Computed values

Calculations on CaAu5GaGe [Imm2] with DFT-r2SCAN yield a mean distance from Ge to its 7 nearest neighbours of 2.697 Å.
Calculations on Fe6Ga4Si3Ge5 [Amm2, No. 38] with DFT-r2SCAN yield a mean distance from Ge to its 7 nearest neighbours of 2.503 Å.